Computed values

Task: estimate the OFR2 result for the point defect La_Sr (14-fold site) in Sr5Al6 (space group P-6m2) (1 out of 20).
Answer: near-Fermi-level density of states (DOS, window half-width ≈ 0.4 eV) 0.576 states/eV per atom

Q: What does r2SCAN+SOC give for Pb substituting for V in B2 VRu (space group Pm-3m) (1 in 16)?
A: The near-Fermi-level density of states (DOS, window half-width ≈ 0.4 eV) is 1.379 states/eV per atom.

Q: What does r2SCAN give for a neutral H interstitial in Hf6N5 (space group C2/m) (33-atom cell)?
A: The near-Fermi-level density of states (DOS, window half-width ≈ 0.4 eV) is 0.324 states/eV per atom.

Q: What does r2SCAN+rVV10 give for ZrTiSeTe3 (space group Pm)?
A: The near-Fermi-level density of states (DOS, window half-width ≈ 0.4 eV) is 0.367 states/eV per atom.

Q: What does HSE06 give for Au6Cu (space group I4/mmm) (remark: doubtful: the cells may differ in a second way, such as a distortion that only some of them made, so their differences needn't come from the stated change)?
A: The near-Fermi-level density of states (DOS, window half-width ≈ 0.4 eV) is 0.246 states/eV per atom.

Q: What does PBEsol give for a neutral Hf-on-Fe antisite in MgScHfFe (space group P4mm) (32-atom cell)?
A: The near-Fermi-level density of states (DOS, window half-width ≈ 0.4 eV) is 0.897 states/eV per atom.

Task: estimate the r2SCAN result for BaPt2Zn4 (space group P42/mnm).
Answer: near-Fermi-level density of states (DOS, window half-width ≈ 0.4 eV) 0.273 states/eV per atom

Task: estimate the PBEsol result for the point defect Fe_Co (next to 2 Co, 4 Cr and 6 Hf) in HfCrCo (space group Amm2) (1 out of 12).
Answer: near-Fermi-level density of states (DOS, window half-width ≈ 0.4 eV) 1.107 states/eV per atom

Task: estimate the r2SCAN result for the point defect Zn_Ni (site 1 of 5) in Fe5Pt4Ni7 (space group Pmmm) (x_Zn = 7.14%).
Answer: near-Fermi-level density of states (DOS, window half-width ≈ 0.4 eV) 0.625 states/eV per atom, spin polarization near the Fermi level -60.64 %, net magnetic moment of the simulation cell (spin only) 44.81 Bohr magnetons and highest spin magnetic moment among all atomic sites 3.358 Bohr magnetons

Q: What does HISS give for the point defect V_Sc (q = 0) (site 2 of 2) in Sc3FeC3 (space group Cmcm) (simulation box of 28 atoms)?
A: The near-Fermi-level density of states (DOS, window half-width ≈ 0.4 eV) is 0.168 states/eV per atom, the spin polarization near the Fermi level is 73.06 %, the net magnetic moment of the simulation cell (spin only) is 8.989 Bohr magnetons and the highest spin magnetic moment among all atomic sites is 1.870 Bohr magnetons.

Task: estimate the rMGGAC result for Cr2Co3Ir3 (space group Fmmm) (remark: doubtful: the run may have ended in a false, metastable or unconverged electronic or spin state).
Answer: near-Fermi-level density of states (DOS, window half-width ≈ 0.4 eV) 1.086 states/eV per atom, spin polarization near the Fermi level 32.63 % and highest spin magnetic moment among all atomic sites 2.699 Bohr magnetons

Q: What does vdW-DF3-opt1 give for the point defect Hf_Zr in ZrNiGe2 (space group P4/nmm) (1 out of 8)?
A: The near-Fermi-level density of states (DOS, window half-width ≈ 0.4 eV) is 0.645 states/eV per atom.

Task: estimate the MVS result for the point defect As_Mg (q = 0) in Mg2Pd3As2 (space group C2/m) (simulation box of 28 atoms).
Answer: near-Fermi-level density of states (DOS, window half-width ≈ 0.4 eV) 0.366 states/eV per atom

Q: What does r2SCAN give for AgAuIn4 (space group I422) (remark: doubtful)?
A: The near-Fermi-level density of states (DOS, window half-width ≈ 0.4 eV) is 0.324 states/eV per atom.

Task: estimate the GFN1-xTB (tight binding) result for Sn2Si6C7Ge (space group R3m).
Answer: near-Fermi-level density of states (DOS, window half-width ≈ 0.4 eV) 0.058 states/eV per atom

Q: What does LDA give for Si5C (space group P2/m)?
A: The near-Fermi-level density of states (DOS, window half-width ≈ 0.4 eV) is 0.117 states/eV per atom.

Q: What does SCAN give for a neutral Cu-on-Rh antisite (8-fold site) in Rh3CuAl2 (space group P4/mmm) (24-atom cell)?
A: The near-Fermi-level density of states (DOS, window half-width ≈ 0.4 eV) is 0.413 states/eV per atom.

Q: What does r2SCAN give for In substituting for Sn in MgRhCuSn (space group F-43m) (7.69% In)?
A: The near-Fermi-level density of states (DOS, window half-width ≈ 0.4 eV) is 0.396 states/eV per atom.

Task: estimate the MS0 result for CaF2-type PtAl2.
Answer: near-Fermi-level density of states (DOS, window half-width ≈ 0.4 eV) 0.378 states/eV per atom

Q: What does r2SCAN give for La3YRu4Pb4Si4 (space group Cm)?
A: The near-Fermi-level density of states (DOS, window half-width ≈ 0.4 eV) is 0.406 states/eV per atom and the mixing energy relative to LaRuPbSi and YRuPbSi in the P21/m structure is 5.784 meV atom⁻¹.

Q: What does PBEsol give for L21 VNi2Ga?
A: The near-Fermi-level density of states (DOS, window half-width ≈ 0.4 eV) is 1.044 states/eV per atom.

Task: estimate the HSE06 result for Ca6Mg2O (space group Fm-3m).
Answer: near-Fermi-level density of states (DOS, window half-width ≈ 0.4 eV) 0.589 states/eV per atom

Q: What does HSE06 give for the point defect O_N (site 4 of 4) in Ta3Nb5C4N4 (space group Cm) (1 out of 12)?
A: The near-Fermi-level density of states (DOS, window half-width ≈ 0.4 eV) is 0.302 states/eV per atom.

Task: estimate the r2SCAN+rVV10 result for a neutral N interstitial in HfZr2N3 (space group P-6m2) (48-atom cell).
Answer: near-Fermi-level density of states (DOS, window half-width ≈ 0.4 eV) 0.236 states/eV per atom